Computed values

At the rev-vdW-DF2 level, hexagonal AgCl (P6₃/mmc) shows a heat of formation of -0.5 eV per atom. Measurements on AgCl (cubic, Fm-3m) find a formation enthalpy of -127 kJ/mol (298 K).

At the r²SCAN level, tetragonal PdFe₃ (P4/nmm) shows a heat of formation of 0.0 eV per atom.

At the r2SCAN+rVV10 level, monoclinic Nb₆Sb₄HTe₁₀ (Cm) (treated as non-magnetic) shows a heat of formation of -0.4 eV per atom.

At the r²SCAN level, tetragonal SnRh₄Co₄Mn₄Sb₃ (P4mm) shows a heat of formation of -0.4 eV per atom.

According to r2SCAN+rVV10, orthorhombic Sn₂Ge₉Si₄ (C222₁) has a heat of formation of 0.0 eV per atom.

According to HSE06, orthorhombic ordered CdTe₀.₅Se₀.₅ (Pna2₁) has a heat of formation of -0.7 eV per atom.

According to r2SCAN+U, elpasolite CrNaRb₂F₆ has a heat of formation of -3.2 eV per atom.

According to r2SCAN+rVV10, monoclinic CaSb₃S₃Br₅ (Pm) has a heat of formation of -0.9 eV per atom.

According to r2SCAN+rVV10, Ba3AlO3NHF (Pnma) has a heat of formation of -2.7 eV per atom.

At the r²SCAN level, orthorhombic BiAgO₃ (Pnn2) shows a heat of formation of -0.6 eV per atom.

At the HSE06 level, MgZnAl2GeTe3 (Pc) shows a heat of formation of -0.5 eV per atom.

According to r2SCAN+rVV10, monoclinic Ti₂HfBi₂Na₂O₁₀ (P2₁/c) has a heat of formation of -2.6 eV per atom.

According to r²SCAN, beta-Nb₂C has a heat of formation of -0.6 eV per atom. When Nb2C (Mo2C type, hexagonal, P63/mmc) is measured, the formation enthalpy is -190 kJ/mol (298 K).

At the r2SCAN+rVV10 level, Ra3Ge2Si2Se (Pnma) shows a heat of formation of -0.9 eV per atom.

At the r²SCAN level, orthorhombic Ta₄Hf₂LuN₈ (Cmcm) shows a heat of formation of -1.6 eV per atom.

At the r²SCAN level, orthorhombic Na₂TeO₄ (Pbcn) shows a heat of formation of -1.6 eV per atom. In the lab, Na2TeO4 (phase not stated) shows a formation enthalpy of -313 kcal/mol (298 K).

According to r²SCAN, trigonal SnPbTa₆Zr₃C₇ (P3m1) has a heat of formation of -0.7 eV per atom.

According to r2SCAN+rVV10, beta-GaS (P63/mmc) has a heat of formation of -0.8 eV per atom. Measurements on it find a formation enthalpy of -46.4 kcal/mol (298 K, combustion calorimetry).

According to r²SCAN, monoclinic Pt₃Mo (C2/m) has a heat of formation of -0.3 eV per atom.

According to r²SCAN, rhombohedral Zr₃KC₂S₂ (R-3m) has a heat of formation of -1.4 eV per atom.

At the r²SCAN level, tetragonal Nb₂S (P4/nmm) shows a heat of formation of -0.8 eV per atom.

At the PBEsol level, Zr2Ni3Ga (P63/mmc) shows a heat of formation of -0.6 eV per atom.

According to r²SCAN, rhombohedral Pt₂LaSr₂ (R-3) has a heat of formation of -0.9 eV per atom.

According to r²SCAN, hexagonal NiSi (P6₃/mmc) (treated as non-magnetic) has a heat of formation of -0.4 eV per atom. When NiSi (Pnma) is measured, the formation enthalpy is -20.5 kcal/mol (298 K).

According to r²SCAN, trigonal Hf₁₂Li₂₄AsN₂₃ (P31m) has a heat of formation of -1.3 eV per atom.

According to HSE06+D3, rhombohedral AlSc₂MgO₅F (R3m) has a heat of formation of -3.5 eV per atom.

According to r²SCAN, tetragonal MnSb₂ (I4/mcm) has a heat of formation of 0.0 eV per atom.

According to r²SCAN, orthorhombic OsTi₃Si₃ (Cmcm) has a heat of formation of -0.7 eV per atom.

According to r²SCAN, orthorhombic Bi₂SiO₅ (Cmc2₁) has a heat of formation of -2.0 eV per atom.

At the r2SCAN+rVV10 level, monoclinic ordered Cs₁.₅K₁.₅Ba₂TaO₆ (Cm) shows a heat of formation of -2.6 eV per atom.

At the r²SCAN level, Ir16Ge19B (P1) shows a heat of formation of -0.3 eV per atom.

At the r²SCAN level, monoclinic Ni₂CuSe₆ (P2₁/c) shows a heat of formation of -0.3 eV per atom.